Calculated properties

| crystal | symmetry | case | theory | result |
|---|---|---|---|---|
| CsRb₃I₂Br₂ | I4/mmm | - | DFT (PBE) | lowest optical phonon at the zone centre (negative if imaginary) 25.78 cm⁻¹; mean electronic relative permittivity 2.578; long-wavelength refractive index (mean over directions) 1.605; birefringence (extraordinary less ordinary index) -0.006 |
| Zr3Si3N8 | P-6 | - | MACE-MPA-0+D3(BJ) (machine-learned potential) | lowest optical phonon at the zone centre (negative if imaginary) -251.4 cm⁻¹ |
| Zn₂Sn₂C₃ | R3m | - | SevenNet-l3i5 (machine-learned potential) | lowest optical phonon at the zone centre (negative if imaginary) -35.59 cm⁻¹ |
| Sc₃AlN₄ | P4/mmm | uniaxial strain ∥ [110]: +2.4% | PET-OMAD-S+D3(BJ) (machine-learned potential) | lowest optical phonon at the zone centre (negative if imaginary) -96.93 cm⁻¹ |